| Compound | Functional | Minimum direct energy gap less the fundamental gap with the dielectric-dependent hybrid DD-r²SCANH [eV] |
|---|---|---|
| ringwoodite (dimagnesium silicate) | DD-r2SCANH | 0.02 |
| magnesium monoxide | DD-r2SCANH | 0.00 |